Calculated properties

| compound | space group | case | measured | functional | remark | result |
|---|---|---|---|---|---|---|
| CH3C(O)O(ads) → CH2C(O)O(ads) + H(ads) on the Ir(211) surface | - | - | - | harmonic transition-state theory on rev-vdW-DF2 | this method missed its lab check on barriers | log10(kf/s⁻¹) at 200 °C -1.7; log10(kf/s⁻¹) at 300 °C 0.6; log10(kf/s⁻¹) at 400 °C 2.3; log10 of the backward rate constant in site⁻¹ s⁻¹ at 300 °C and unit coverages 3.5 |
| gas-phase reaction Ti(NMe2)3(NEt2) → Ti(NHEt)(NMe2)3 + C2H4 | - | - | - | transition-state theory on PBE0-D3(BJ) | not checked against measurements | log10 of the HPL rate constant k∞ in s⁻¹ at 200 °C -16.6; log10 of the HPL rate constant k∞ in s⁻¹ at 300 °C -11.4; log10 of the HPL rate constant k∞ in s⁻¹ at 400 °C -7.8 |
| adsorbed HI on Si-terminated Mo5Si3(110) | - | - | - | r2SCAN+rVV10//rev-vdW-DF2 | the same calculation in rev-vdW-DF2 missed its lab check on binding energies; some starts fell apart, so it may be short-lived | harmonic Gibbs free energy of adsorption at 10 Pa and 200 °C 0.55 eV; harmonic Gibbs free energy of adsorption at 10 Pa and 300 °C 0.77 eV; harmonic Gibbs free energy of adsorption at 10 Pa and 400 °C 1.00 eV |
| hexagonal Zr | P6_3/mmc | intrinsic I2 fault on the (0001) plane, under 3% tensile strain along the plane's normal, counting the work against that constant stress | - | RPBE on r2SCAN geometries | not checked against measurements | planar fault energy 215 mJ/m² |
| Si–Pd pair (neutral atoms, isolated) | - | lowest electronic state found, spin-unrestricted | - | scalar-relativistic r2SCAN | - | N↑ − N↓ at 0.2 Å separation 0.00; N↑ − N↓ at 0.25 Å separation 0.00; N↑ − N↓ at 0.3 Å separation 0.00; N↑ − N↓ at 0.35 Å separation 2; N↑ − N↓ at 0.4 Å separation 2; N↑ − N↓ at 0.45 Å separation 2 |
| ZnO:Sr (8.33 cat%), layered hexagonal structure with the layers fixed flat | - | stress-free, one quasi-random Zn44Sr4O48 cell | - | r2SCAN+rVV10 | - | effective CN of Zn 4.2; average bond distance of Zn to its bonded neighbors 2.022 Å; effective CN of Sr 4.9; average bond distance of Sr to its bonded neighbors 2.346 Å; effective CN of O 4.1; average bond distance of O to its bonded neighbors 2.030 Å |
| cubic Mo | Im-3m | rhenium–vacancy pair moving on the molybdenum sublattice, path: the lowest for long-range travel | - | DFT (PBEsol) | - | Em 1.54 eV |
| diamond-cubic Ge | - | substitutional sulfur dopant | Ge (Fd-3m): defect level below the conduction band = 590 meV (for S, double donor, singly ionised state D+ (+/++), substitutional) | r2SCAN with HSE06 band edges | an unsure finite-size correction; spin-orbit coupling matters here, and is left out; a charge may not be stable; this method missed its lab check | transition level ε(2+/+) measured from the VBM 0.08 eV; transition level ε(2+/+) measured down from the CBM 0.68 eV |
| 4H-SiC | - | silicon divacancy, on the quasi-cubic site of Si and the quasi-cubic site of Si, net spin 3 μB at charge -1 and 4 μB at charge -2 | - | HISS | the same atoms are lower as another defect; the spin is unsure; the pair isn't bound at some charges; such values missed their lab check | relaxation energy in charge state -1, from the equilibrium geometry of charge state -2 0.17 eV |
| H_i in a-Ga-Zn-O (Ga:Zn = 1:5) | - | mean over samples | - | HSE06 + transition-state theory with r2SCAN prefactors | a learned potential made the glass; the activation energy is too high, to judge by measurements | log10 of the defect diffusivity in cm²/s, charge +1, 100 °C -18.0; log10 of the defect diffusivity in cm²/s, charge +1, 200 °C -14.4; log10 of the defect diffusivity in cm²/s, charge +1, 300 °C -12.1; log10 of the defect diffusivity in cm²/s, charge +1, 400 °C -10.5 |
| amorphous SiO2 with 4.1 OH per nm² | - | reaction [C4H10O3P]* + Ru(tmm)(CO)3 → [C4H10O3P]Ru(tmm)(CO)2* + CO (Ru(tmm)(CO)3 = tricarbonyl(trimethylenemethane)ruthenium) at a full inhibitor layer of butylphosphonic acid (bound by BuPO3H2 + OH* → PC4H10O3* + H2O; 3.4 per nm²), less one molecule per cell,, 1.45 nm² cell, gas at 10 Pa | - | transition-state theory on HSE06-D3(BJ)//r2SCAN+rVV10 | not checked against measurements; an unconfirmed saddle; one patch of a glass that a learned potential made; the slab has a lower form; with estimated vibrations | Arrhenius activation energy of the reaction from the adsorbed state at 250 °C 1.68 eV; decadic logarithm of the rate coefficient in s⁻¹ for reaction out of the adsorbed state at 250 °C -4.3; log10 of the rate constant of the reverse reaction in s⁻¹ at 250 °C 7.8; log10 of the reaction probability at 250 °C -16.1 |
| amorphous AlF3 | - | reaction AlCl2* + F* → Al vacancy + AlFCl2(g) at a top Al atom (originally bonded to 5 F), 1.39 nm² cell | - | rev-vdW-DF2//r2SCAN+rVV10 | not checked against measurements; one site of one small amorphous model | E_des of the etch product 3.40 eV |